First-principles data

BeAg2IBr3 (Cm) by r2SCAN (remark: doubtful) -> reciprocal of the direction-averaged inverse hole effective mass 1.319 m₀
Pt2Cd (P-3m1), on the lattice of Pt2Ag by r2SCAN -> intrinsic resistivity at 300 K 5.3 μΩ·cm